First-principles data

Formula	System	Method	Remark	Shortest Ga–X distance (X = any atom) [angstrom]
an extra Ga atom in amorphous SiBCN with 8% H	charge 0, mean over cells' lowest sites	DFT (r2SCAN)	this method missed its lab check; the glass is a bond-switching model; the guest binds to a flaw of the glass in some cells	1.94